Computed values

formula & case & functional & remark & bulk-referenced ionization potential (average of the two surfaces) [eV] \\
\hline
a free-standing (101) film of 8 cation layers cut from non-polar orthorhombic (Pbcn) ZrO2 & indexed on a 5.0 × 5.6 × 5.2 Å cell, with 2 H2O taken up on each face per 41 Å² cell & one-shot HSE06 on r2SCAN+rVV10 orbitals and geometries & this method missed its lab check; the Pbcn crystal isn't quite a minimum; it may have no barrier to the lower form; sensitive to the arrangement of H; only metastable; the k-mesh can miss a band edge & 7.75 \\
a free-standing (100) film of 6 cation layers cut from antipolar orthorhombic (Pbca) Hf0.5Zr0.5O2 & indexed on a 10.0 × 5.2 × 5.1 Å cell, Hf and Zr in alternate planes, with 2 × (O replaced by NH) on each face per 27 Å² cell & one-shot HSE06 on r2SCAN+rVV10 orbitals and geometries & this method missed its lab check; sensitive to the arrangement of H; the k-mesh can miss a band edge & 7.06 \\